{"formula": "Cd4STe3", "sg": "No. 38", "xc": "PET-OMat-S (machine-learned potential)", "cell volume per atom [A^3/atom]": 33.6}
{"formula": "BCu2GaTe4", "sg": "No. 82", "case": "[100] axis strained uniaxially by +0.5%", "xc": "r²SCAN", "remark": "doubtful", "relative permittivity ε_r (electronic contribution, averaged over directions)": 11.32, "orientationally averaged refractive index in the long-wavelength limit": 3.365}
{"formula": "Al5Ta3", "sg": "No. 42", "xc": "SCAN", "formation energy from the elements [eV/atom]": -0.15}
{"formula": "MgMnO3", "sg": "No. 148", "xc": "optPBE-vdW", "remark": "not the ground state", "cell volume per atom [A^3/atom]": 9.9}
{"formula": "AlN2Sc", "sg": "No. 166", "case": "P = 12 GPa", "xc": "GGA-PBEsol", "remark": "without LO-TO splitting", "highest optical phonon frequency at Γ [cm-1]": 720}
{"formula": "P2Ru2Ti", "sg": "No. 139", "xc": "r²SCAN", "formation energy from the elements [eV/atom]": -0.73}
{"formula": "B7N3P2Sb2", "sg": "No. 160", "xc": "GGA-PBEsol", "density of states within about 0.4 eV of the Fermi energy [states/eV per atom]": 0.169}
{"formula": "Na2RbSe4Ta", "sg": "No. 121", "xc": "vdW-DF3-opt2", "theoretical E_g [eV]": 2.01}
{"formula": "palladium", "sg": "No. 225", "case": "+1.6% isotropic strain within the (110) plane", "expt.": "unstrained Pd (Fm-3m): band gap 0 eV (a metal, no gap)", "xc": "AM05", "theoretical E_g [eV]": 0.00}
{"formula": "BaCoCu2O4", "sg": "P4/mmm", "xc": "HSE", "remark": "doubtful", "cell volume per atom [A^3/atom]": 15.0}
{"formula": "AgLiTe", "sg": "Pnma", "case": "on the lattice of NaLiTe", "xc": "HISS", "theoretical minimum direct band gap [eV]": 1.929}
{"formula": "LiBeSb", "sg": "P63mc", "xc": "GGA-PBEsol", "theoretical E_g [eV]": 0.81}
{"formula": "strontium orthogermanate", "sg": "No. 70", "xc": "r²SCAN", "formation energy from the elements [eV/atom]": -2.73}
{"formula": "Ba2O3Sr", "sg": "No. 71", "xc": "DFT-LDA", "average electron effective mass [m0]": 0.47}
{"formula": "Li3As", "sg": "Fm-3m", "xc": "PBE0", "theoretical E_g [eV]": 2.59}
{"formula": "sulfate of potash", "sg": "No. 139", "expt.": "K2SO4 (arcanite, orthorhombic, Pnma): formation enthalpy -1433 kJ/mol (298 K)", "xc": "RPA@r2SCAN", "formation energy from the elements [eV/atom]": -1.05}
{"formula": "CsKCdS2", "sg": "P3m1", "xc": "LDA (VWN)", "average electron effective mass [m0]": 0.19}
{"formula": "CGeSi2", "sg": "No. 115", "case": "[100] axis strained uniaxially by -1.5%", "xc": "HSE", "strain energy E_s [meV/atom]": 2.629, "uniaxial stress (tension positive) [GPa]": -3.699}
{"formula": "Ga2Pt3Sr", "sg": "No. 191", "xc": "TM", "density of states within about 0.2 eV of the Fermi energy [states/eV per atom]": 0.254}
{"formula": "F3Pb", "sg": "No. 225", "xc": "r²SCAN", "cell volume per atom [A^3/atom]": 22.7}
{"formula": "O9Sr3Ti2Zr", "sg": "No. 164", "case": "+2.4% isotropic strain within the (0001) plane", "xc": "GW (G0W0@HSE06)", "theoretical E_g [eV]": 3.94}
{"formula": "FTeY", "sg": "No. 166", "xc": "HSE", "theoretical minimum direct band gap [eV]": 1.695}
{"formula": "C2SbTeZr4", "sg": "No. 187", "xc": "DFT-LDA", "density of states within about 0.2 eV of the Fermi energy [states/eV per atom]": 0.402}
{"formula": "Mg3N6TiZr2", "sg": "No. 12", "xc": "GGA-PBEsol", "relative permittivity ε_r (electronic contribution, averaged over directions)": 9.770, "orientationally averaged refractive index in the long-wavelength limit": 3.126}
{"formula": "BiSbSc2Se2", "sg": "No. 99", "xc": "SCAN", "remark": "doubtful: it includes the strain energy of another functional's geometry", "ΔE_mix vs. P4/nmm ScSbSe and P4/nmm ScBiSe [meV/atom]": 3.985}
{"formula": "CGe4Si2Sn", "sg": "No. 6", "xc": "MACE-MPA-0 (machine-learned potential)", "remark": "doubtful: it relaxed to a cell whose proportions differ from the given one's by over 8%", "polycrystalline longitudinal elastic wave velocity v_l [km s⁻¹]": 4.465, "polycrystalline transverse sound velocity [km s⁻¹]": 2.172, "elastic Debye temperature θ_D [K]": 266.4}
{"formula": "AlGaO2", "sg": "No. 166", "case": "ε = +2.4% along [1-100], all other strain components zero", "xc": "mBEEF", "density of states within about 0.2 eV of the Fermi energy [states/eV per atom]": 0.035, "strain energy E_s [meV/atom]": 7.036, "uniaxial stress (tension positive) [GPa]": 8.101}
{"formula": "CrCdGaF6", "sg": "P312", "xc": "HSE", "cell volume per atom [A^3/atom]": 16.6}
{"formula": "AlAuS2", "sg": "No. 13", "case": "ε = +2.25% along [001], all other strain components zero", "xc": "N12", "strain energy E_s [meV/atom]": 3.386, "uniaxial stress (tension positive) [GPa]": 2.905}
{"formula": "Al3As2BP2", "sg": "No. 25", "xc": "PET-OMat-S (machine-learned potential)", "remark": "without LO-TO splitting", "highest optical phonon frequency at Γ [cm-1]": 602}
{"formula": "ThSi2-type yttrium disilicide", "sg": "No. 141", "case": "+0.5% isotropic strain within the (001) plane", "xc": "rev-vdW-DF2", "density of states within about 0.2 eV of the Fermi energy [states/eV per atom]": 0.401, "strain energy E_s [meV/atom]": 0.381, "mean in-plane stress σ_∥ (positive = tensile) [GPa]": 0.383}
{"formula": "AcNaSe2Sr2Te2", "sg": "No. 10", "case": "ε = +3% along [010], all other strain components zero", "xc": "GGA-PBEsol", "remark": "doubtful", "static k value": 16.0}